Task: estimate the DFT (r2SCAN) result for a Hf$_{3}$Nb gate electrode on Al$_{2}$O$_{3}$ (remark: a learned potential made the glass).
Answer: vacuum work function of the electrode cleaved from the insulator 3.48 eV and work of separation W$_{sep}$ without relaxation 4.34 J m-2

Q: What does DFT (r2SCAN) give for a W$_{3}$N gate electrode on HfSiO$_{4}$ (remark: a learned potential made the glass)?
A: The vacuum work function of the electrode cleaved from the insulator is 4.23 eV and the work of separation W$_{sep}$ without relaxation is 1.44 J m-2.

Task: estimate the DFT (r2SCAN) result for a NbSi gate electrode on Al$_{2}$O$_{3}$ (remark: a learned potential made the glass).
Answer: vacuum work function of the electrode cleaved from the insulator 4.12 eV and work of separation W$_{sep}$ without relaxation 1.26 J m-2

Task: estimate the DFT (r2SCAN) result for a Pb gate electrode on Al$_{2}$O$_{3}$ (remark: a learned potential made the glass).
Answer: vacuum work function of the electrode cleaved from the insulator 3.84 eV and work of separation W$_{sep}$ without relaxation 0.256 J m-2

Task: estimate the DFT (r2SCAN) result for a Cu$_{3}$Tc gate electrode on ZrO$_{2}$ (remark: a learned potential made the glass).
Answer: vacuum work function of the electrode cleaved from the insulator 4.22 eV and work of separation W$_{sep}$ without relaxation 1.28 J m-2

Q: What does DFT (r2SCAN) give for a Mg$_{3}$Nb gate electrode on HfO$_{2}$ (remark: a learned potential made the glass)?
A: The vacuum work function of the electrode cleaved from the insulator is 3.40 eV.

Task: estimate the DFT (r2SCAN) result for a NiTi gate electrode on HfO$_{2}$ (remark: a learned potential made the glass).
Answer: vacuum work function of the electrode cleaved from the insulator 3.59 eV and work of separation W$_{sep}$ without relaxation 3.14 J m-2

Q: What does DFT (r2SCAN) give for a W$_{3}$Ti gate electrode on HfO$_{2}$ (remark: a learned potential made the glass)?
A: The vacuum work function of the electrode cleaved from the insulator is 3.82 eV and the work of separation W$_{sep}$ without relaxation is 3.46 J m-2.

Task: estimate the DFT (r2SCAN) result for a TlW gate electrode on ZrO$_{2}$ (remark: a learned potential made the glass).
Answer: vacuum work function of the electrode cleaved from the insulator 3.76 eV and work of separation W$_{sep}$ without relaxation 0.608 J m-2

Task: estimate the DFT (r2SCAN) result for an Au$_{3}$Hf gate electrode on Al$_{2}$O$_{3}$ (remark: a learned potential made the glass).
Answer: vacuum work function of the electrode cleaved from the insulator 4.25 eV and work of separation W$_{sep}$ without relaxation 1.43 J m-2

Q: What does DFT (r2SCAN) give for a Sn$_{3}$Pt gate electrode on Al$_{2}$O$_{3}$ (remark: a learned potential made the glass)?
A: The vacuum work function of the electrode cleaved from the insulator is 4.27 eV and the work of separation W$_{sep}$ without relaxation is 0.393 J m-2.

Q: What does DFT (r2SCAN) give for a Ca$_{3}$Ba gate electrode on HfSiO$_{4}$ (remark: a learned potential made the glass)?
A: The vacuum work function of the electrode cleaved from the insulator is 2.56 eV.